First-principles data

Within r2SCAN+D4, F6O4S3 (space group P1) is found to have a volume of 15 Å³ per atom.